DFT results

| formula | symmetry | theory | result |
|---|---|---|---|
| Ta4MnCo | I422, No. 97 | r2SCAN meta-GGA | site-projected magnetic moment of Ta -0.12 Bohr magnetons; site-projected magnetic moment of Mn 2.16 Bohr magnetons; site-projected magnetic moment of Co 0.55 Bohr magnetons |
| LiRa3IrO6 | C2/c | r²SCAN shifted to the HSE06 gap | principal refractive index at 589 nm approximately along b* 2.26; refractive index at 27° from [001] at a wavelength of 589 nm 2.20; RI at 589 nm (vibration direction 32° from a) 3.13 |
| UPdGe | Pnma, No. 62 | r2SCAN meta-GGA | mean atoms-in-molecules (AIM) basin volume for U 21.1 Å3; mean atoms-in-molecules (AIM) basin volume for Pd 20.0 Å3; mean atoms-in-molecules (AIM) basin volume for Ge 19.4 Å3 |
| Sr3HfV2O9 | C2 | r²SCAN+U | log-log slope of magnetic moment versus volume 0.68; bulk modulus (K) 167 GPa |
| K6CdO4 | P6_3mc, No. 186 | r²SCAN shifted to the HSE06 gap | ordinary refractive index at 589 nm 1.82; refractive index along the c axis at 589 nm 1.81 |
| Yb4Rh7Sb6 | Im-3m, No. 229 | r2SCAN meta-GGA | ε1 at 633 nm 0.45; ε2 at 633 nm 20 |
| La2YFeBi | P4/mmm, No. 123 | r²SCAN+rVV10 | absorptive part of the interband relative permittivity at 0.5 eV 24; absorptive part of the interband relative permittivity at 0.75 eV 11; absorptive part of the interband relative permittivity at 1 eV 14; absorptive part of the interband relative permittivity at 1.25 eV 16; absorptive part of the interband relative permittivity at 1.5 eV 17; absorptive part of the interband relative permittivity at 2 eV 18 |
| Pd3Ag3Au2 | Pmmm, No. 47 | r2SCAN meta-GGA | CIELAB lightness L* 80; CIELAB a* (+ red, − green) 1; b* (CIELAB color) 6; CIELAB chroma 6 |